Computed values

Task: estimate the r2SCAN+rVV10 result for a Si dangling bond (backed by two Si and one O) near the interface of SiO2 on Si(001) (1.2 Å into the Si from interface 1, total charge 0, reaction: Si• + H2S → Si-SH + H) (remark: one path at one site in one model; the bonds that change differ from those named; the released atom ends up bonded, not free; not checked against measurements).
Answer: reverse activation energy 1.03 eV

Q: What does RPBE//r2SCAN+rVV10 give for the etch step Cl2(g) → Cl (on 1 Hf and 1 O) + Cl (on 2 Hf) (Cl2 breaking its Cl-Cl bond) on bare (001) surface of monoclinic HfO2 (1.06 nm² slab cell) (remark: not checked against measurements; a barrierless path may exist; a higher saddle may lie on the way; the saddle covers only a later part of the step; the saddle covers only part of the step; the saddle may be that of another motion; the surface is metastable, as it has a lower form)?
A: The reverse activation energy is 0.20 eV.

Q: What does ωB97M-V//r2SCAN+rVV10 give for the reaction H* + H* → H2(g) (recombinative desorption) at two neighbouring top atoms (C-H and C-H) on H-covered (000-1) surface of 4H-SiC (in-plane supercell area 0.98 nm²) (remark: r2SCAN+rVV10 missed its lab check on barriers; a spin crossing wasn't calculated; its electronic state is in doubt)?
A: The reverse barrier height with respect to the products in their adsorbed state is 0.57 eV.

Task: estimate the r2SCAN+rVV10 result for a near-interface Si dangling bond with three Si back-bonds at HfSiO4/Si(001) (0.6 Å into the Si from interface 1, the upper (001) face of Si against HfSiO4, total charge 0, reaction: Si• + H2 → Si-H + H) (remark: one path at one site in one model; the released atom ends up bonded, not free; the products have a lower arrangement; the same calculation in HSE06 missed its lab check).
Answer: reverse activation energy 0.05 eV and reaction energy, ΔE 0.98 eV

Q: What does r2SCAN give for regular O atom near the a-Al2O3/a-InGa3Zn2O8 interface (6.5 Å into the amorphous InGa3Zn2O8 from interface 2, total charge +1, reaction: O-H → H on another O, sought towards the channel's middle) (remark: one path at one site in one model; not checked against measurements)?
A: The reverse activation energy is 0.44 eV.

Task: estimate the rev-vdW-DF2//r2SCAN+rVV10 result for the etch step (*Si)3SiBr + Br(g) → (*Si)2SiBr2 + *Si• (Br• breaking the Si-Si back bond) on Si(111), with one Br on each top Si atom (1.15 nm² cell) (remark: r2SCAN+rVV10 missed its lab check on barriers; a higher saddle may lie on the way; a ligand bridges two atoms, which the equation doesn't show; a lower path may exist; its electronic state is in doubt; other bonds change too; semilocal DFT tends to lower or remove radicals' barriers; the product isn't quite the equation's; the saddle covers only part of the step).
Answer: reverse activation energy 0.23 eV

Task: estimate the RPBE//r2SCAN+rVV10 result for the etch step (*O)2SiF2 + HF(g) → (*O)SiF3 + *OH (HF breaking the Si-O back bond, with a neighbouring group of the surface as the proton's relay) on α-quartz SiO2(0001) with 9.7 Q2 silanols (OH groups) per nm² (1.44 nm² slab cell) (remark: r2SCAN+rVV10 missed its lab check on barriers; a higher saddle may lie on the way; the saddle covers only a later part of the step; the saddle covers only part of the step).
Answer: reverse activation energy 0.76 eV

Task: estimate the r2SCAN+rVV10 result for a Si DB (SiO2≡Si•) near the SiO2/strained Si0.75Ge0.25(110) interface (Si0.75Ge0.25 lattice-matched to Si) (1.4 Å into the amorphous SiO2 from interface 1, total charge 0, reaction: Si-H + H2O → Si-OH + H2) (remark: one path at one site in one model; the products have a lower arrangement; not checked against measurements).
Answer: reverse activation energy 1.72 eV and reaction energy, ΔE -0.07 eV